lone Ir ad-atom directly on AlN(10-10), with no layer in between, no reaction with the surface by rev-vdW-DF2 (remark: the same calculation in r2SCAN+rVV10 missed its lab check) → atomic binding energy to the surface, referenced to the atom in vacuum (positive if bound) 4.04 eV
the reactant complex of the gas-phase ligand exchange Cu(acac)2 + AlH3 → CuH(acac) + AlH2(acac), doublet; acac: acetylacetonate by ωB97X-D3(BJ) → Cu–O distance (bond broken in the reaction) 1.97 Å, Mayer bond order of the Cu–O bond broken in the reaction 0.87, Al–H distance (bond broken in the reaction) 1.64 Å, Mayer bond order of the Al–H bond broken in the reaction 0.80, Cu-H bond distance (bond that forms during the reaction) 2.10 Å, copper-hydrogen bond order from Mayer analysis for the bond that the reaction forms 0.17
gas-phase reaction Pb(OMe)4 → PbH(OMe)3 + HCHO by ωB97M(2)//PBE0-D3(BJ) (remark: not checked against measurements) → molar enthalpy of reaction, Δ_rH_m, at 298 K 54.8 kJ mol⁻¹
gaseous PtS2, name: platinum disulfide by CCSD(T)//ωB97X-D3(BJ) (remark: not checked against measurements) → vertical ionization energy 9.83 eV, adiabatic electron affinity (AEA) 3.14 eV, anion VDE 3.21 eV
gas-phase dissociative electron attachment e⁻ + GeH3(NHMe) → GeH3 + NHMe⁻ by PBE0-D3(BJ)//ωB97X-D3(BJ) (remark: not checked against measurements) → thermochemical threshold Eth(0 K) 2.86 eV
an isolated pair of neutral Ca and In atoms, lowest electronic state found, head-on collision, by centre-of-mass energy by scalar-relativistic MP2 (remark: not checked against measurements) → distance of closest approach r0 at E = 1 eV 2.412 Å, distance of closest approach r0 at E = 3 eV 2.123 Å, distance of closest approach r0 at E = 10 eV 1.769 Å, distance of closest approach r0 at E = 30 eV 1.442 Å, distance of closest approach r0 at E = 100 eV 1.109 Å, distance of closest approach r0 at E = 300 eV 0.836 Å
C (Fd-3m), Ga on C's site next to a vacancy of C, in the lowest form on its migration path by HSE (remark: depends on the cell's size; the same calculation in r2SCAN missed its lab check) → relaxation volume in charge state -2 with the Fermi level at the valence band maximum 5.9 Å³, relaxation volume ΔV_rel of the -2 charge state, Fermi energy at the conduction band edge 4.2 Å³
single N-for-O substitution in an amorphous oxide with cation composition In:Ga:Zn = 3:2:1, O site, d(In–O) = 2.08, 2.13, 2.27 Å in the defect-free cell by HISS (remark: a learned potential made the glass; not checked against measurements, and a related check on crystals missed; a single hole may be bound too weakly; one site in one model) → U_eff -0.29 eV
m-HfO2(-111) surface with mixed hydroxylation, 2.3 bridging and 2.3 terminal OH per nm², reaction O-H* + HfCp(NMe2)3 → O-Hf(C5H5)(NMe2)2* + HNMe2 (first ligand exchange), slab model with a 1.31 nm² lateral cell by r2SCAN+rVV10 (remark: other bonds change too) → ΔE_ZPE of the overall reaction, from separated reactants to separated products -0.02 eV
RuCp2 adsorbed on bare GaN(10-10), undissociated, 1.01 molecules/nm² by ωB97M-V//r2SCAN+rVV10 (remark: not checked against measurements; partly dissociated, with a bond stretched by over 18%) → adsorption energy (negative if bound) -1.63 eV
wet chemical oxidation of the Si-Si bond of Si(OH)3-SiH3 (Si cluster model) with aqueous H2O2, 6 additional explicit water molecules, 1 M etchant, stepwise oxidation, alternative to the lowest pathway found by LC-ωPBE-D3(BJ)/SMD//B3LYP-D4 (remark: this method missed its lab check) → free energy of activation ΔG_act (25 °C, max. rise from reactants or any prior minimum) 116.9 kJ mol⁻¹
4H-SiC, Mg dopant on a Si site neighboring a Mg dopant on a Si site, 4H polytype, charge -1, C1 but nearly Cs symmetry, local vibrational mode: the 3rd highest of 3, mostly of atoms other than the defect's Mg, in a phonon gap by r²SCAN (remark: its lab check passed, but had no case like this; the ground state's spin is unsure; a nearby empty level may soften the modes too much) → ²⁴Mg → ²⁶Mg isotope shift of the harmonic frequency (defect Mg atom substituted) -0.8 cm⁻¹